Calculated properties

1. Hg3S2O7 (C2): r2SCAN+D4 net magnetic moment μ 0.00 μ_B/atom